Simulation summary

According to RPBE//rev-vdW-DF2, surface decomposition of AlH3F* to AlH2F* + H* on the Al termination of RuAl(100) (remark: this method puts whole depositions too far uphill) has a reaction energy E_rxn, non-interacting separate adsorbates of 0.53 eV.
At the rev-vdW-DF2 level, the reaction AlH2(Cp)* → AlH(Cp)* + H* on Al/Ni-terminated NiAl(110) (remark: this method puts whole depositions too far uphill) shows a reaction energy E_rxn, non-interacting separate adsorbates of -0.13 eV.
According to optB88-vdW//rev-vdW-DF2, CC(O)O* → CO2* + C* on Ru(10-15) (remark: not checked against measurements) has a reaction energy E_rxn, non-interacting separate adsorbates of 0.14 eV.
At the rev-vdW-DF2 level, the reaction MoO* → Mo* + O* on Mo/Si-terminated tetragonal MoSi2(110) (remark: this method puts whole depositions too far uphill) shows a reaction energy E_rxn, non-interacting separate adsorbates of 0.19 eV.